Computed values

According to r²SCAN, a (10$\bar{1}$0) slab of Mn5Si3-type Y$_{5}$Si$_{3}$ has a γ$_{surf}$ of 1.39 J/m2. At the r²SCAN level, the (211) surface of Sc11Ge10 (I4/mmm) shows a γ$_{surf}$ of 1.36 J/m2. At the r2SCAN+U level, a (101) slab of SrV$_{3}$O$_{7}$ (Pmmn) shows a γ$_{surf}$ of 0.73 J/m2. According to r²SCAN, a (001) slab of La$_{6}$Sn$_{3}$N$_{2}$ (I4/mmm) has a γ$_{surf}$ of 0.42 J/m2. According to r²SCAN, a (101) slab of ditantalum boride (I4/mcm) has a γ$_{surf}$ of 3.36 J/m2. At the r²SCAN level, a (111) slab of rock-salt indium monoselenide (Fm$\bar{3}$m) shows a γ$_{surf}$ of 0.11 J/m2. At the r²SCAN level, the (120) surface of Ca5In2Sb6 (Pbam) shows a γ$_{surf}$ of 0.67 J/m2. At the r²SCAN level, a (101) slab of L10 MnIr (P4/mmm) shows a γ$_{surf}$ of 2.39 J/m2. According to r2SCAN+rVV10, a (100) slab of Cu$_{2}$ZnGeTe$_{2}$S$_{2}$ (C2) (remark: may be polar) has a γ$_{surf}$ of 0.87 J/m2. At the r2SCAN+rVV10 level, a (10$\bar{2}$) slab of Sb$_{3}$TeSe$_{6}$ (P2$_{1}$/m) shows a γ$_{surf}$ of 0.20 J/m2. According to r2SCAN+rVV10, a (310) slab of Ho$_{3}$CBi (Pm$\bar{3}$m) has a γ$_{surf}$ of 1.22 J/m2. At the RPBE level, the (100) surface of Pd3Sn2Sb (Cmcm) shows a γ$_{surf}$ of 0.69 J/m2.